Calculated properties

[PBE+U] K3BiV2O8 (P-3m1, no. 164): volume = 18 Å3/atom